Calculated properties

We ran r²SCAN+rVV10 on Rb2NaZn2H5C4O14 (P21/c) and found that its average Bader charge of Rb is 0.90 e, its average Bader charge of Na is 0.89 e, its average Bader charge of Zn is 1.41 e, its average Bader charge of H is 0.64 e, its average Bader charge of C is 2.36 e and its average Bader charge of O is -1.30 e.

When AsTe2 (P21) is calculated with r²SCAN+rVV10, the average Bader charge of As is 0.13 e and the average Bader charge of Te is -0.06 e.

When Ni6Y12Si (Im-3) is calculated with DFT (r2SCAN), the average Bader charge of Ni is -1.86 e and the average Bader charge of Si is -2.42 e.

We ran DFT (r2SCAN) on Ir2MoSi3 (Pmc21) and found that its average Bader charge of Mo is 0.38 e, its average Bader charge of Ir is -1.40 e and its average Bader charge of Si is 0.81 e.

We ran r²SCAN+rVV10 on C17H15BrO4 (P-1) and found that its average Bader charge of C is 0.21 e, its average Bader charge of H is 0.07 e, its average Bader charge of O is -1.16 e and its average Bader charge of Br is -0.08 e.

When NiNb4B (P4/mcc) is calculated with DFT (r2SCAN), the average Bader charge of Nb is 0.64 e, the average Bader charge of Ni is -1.12 e and the average Bader charge of B is -1.44 e.

We ran r²SCAN+rVV10 on InSc2AgTe4 (Cmcm) and found that its average Bader charge of Ag is -0.01 e, its average Bader charge of Sc is 1.68 e, its average Bader charge of In is 0.58 e and its average Bader charge of Te is -0.98 e.

We ran DFT (r2SCAN) on sanbornite (BaSi2O5) and found that its average Bader charge of Ba is 1.68 e, its average Bader charge of Si is 3.32 e and its average Bader charge of O is -1.66 e.

When Na3LiAt4 (Cmmm) is calculated with r²SCAN+rVV10, the average Bader charge of Na is 0.86 e, the average Bader charge of Li is 0.91 e and the average Bader charge of At is -0.87 e.

We ran DFT (r2SCAN) on Sc5Mg4Rh (P4/mmm) and found that its average Bader charge of Sc is 1.01 e, its average Bader charge of Mg is -0.62 e and its average Bader charge of Rh is -2.58 e.

We ran r²SCAN+rVV10 on NbAsPCl13 (Cmc21) and found that its average Bader charge of Nb is 2.47 e, its average Bader charge of As is 1.38 e, its average Bader charge of P is 2.98 e and its average Bader charge of Cl is -0.53 e.

When C7H10ClN3O3S (P-1) is calculated with r²SCAN+rVV10, the average Bader charge of C is 0.25 e, the average Bader charge of H is 0.33 e, the average Bader charge of O is -1.41 e, the average Bader charge of N is -1.33 e, the average Bader charge of S is 3.41 e and the average Bader charge of Cl is -0.24 e.

We ran r²SCAN+rVV10 on NbCrSe4 (P-6m2) and found that its average Bader charge of Cr is 1.17 e, its average Bader charge of Nb is 1.51 e and its average Bader charge of Se is -0.67 e.

When ZnMgTe2 (Pmc21) is calculated with r²SCAN+rVV10, the average Bader charge of Mg is 1.60 e, the average Bader charge of Zn is 0.63 e and the average Bader charge of Te is -1.11 e.

We ran DFT (r2SCAN) on Tm2S3 (Pnma) and found that its average Bader charge of Tm is 1.97 e and its average Bader charge of S is -1.31 e.

We ran DFT (r2SCAN) on TiO2 (C2/m) and found that its average Bader charge of Ti is 2.36 e and its average Bader charge of O is -1.18 e.